DFT results

G₀W₀@r2SCAN predicts that tetragonal InTlSe$_{2}$ (geometry from r2SCAN plus rVV10 nonlocal correlation) has a calculated lowest direct bandgap of 1.55 eV. In experiments on it, the smallest direct gap is 1.36 eV (TlSe type, single crystal, forbidden direct transition fit, optical absorption). G₀W₀@PBE predicts that B3 BeS (using the r²SCAN-relaxed structure) has a calculated lowest direct bandgap of 7.30 eV.